Computed values

According to HISS, C4H14Cl2CoN2O6 (P2_1/c) has a hole mass (harmonic mean over directions) of 2.293 m_e and a largest spin moment on one atom of 2.728 μB. According to r2SCAN+D4, C6H8I4Hg2N2 (P-1) (at 4 GPa) has a volume of 14.6 Å³/atom. At the rev-vdW-DF2 level, HgN6 (P2_1/c) (under biaxial strain of -0.75% in the (100) plane) shows a lattice constant a of 3.852 Å, a lattice constant b of 16.37 Å, a lattice constant c of 7.886 Å, a density of 4.042 g/cm³, a mean distance to the nearest neighbour of 1.307 Å and a shortest distance from N to its first shell of neighbours of 1.153 Å. According to LDA, KAgPbSe2 (P2/c) (remark: doubtful: it includes the strain energy of another functional's geometry) has a formation energy of -0.46 eV/atom. At the HSE12s level, Rh2Al3 (P-3m1) shows a calculated band gap of 0.00 eV. At the evGW0@r2SCAN level, ordered Si0.5Ge2.5N4 (Pm) (+1.8% shear, axes [001] and [010]) shows a calculated smallest direct gap of 4.833 eV. At the r2SCAN level, MnNi2As (P4/mmm) (biaxially strained by -2.4% in the (001) plane, cell otherwise fixed) shows a magnetic moment of 0.00 μB/atom. According to PBEsol, rhodium monoarsenide (RhAs) (P6_3/mmc) has a density of 9.297 g/cm³, a mean distance to the nearest neighbour of 2.519 Å, a lattice constant a of 3.675 Å, a lattice constant c of 5.430 Å and a mean distance from the Rh site to its 8 nearest neighbours of 2.568 Å. In the lab, RhAs (cherepanovite, Pnma) shows a density of 9.72 g/cm³ (natural mineral with minor Ru, Pt, Ni, calculated from X-ray cell).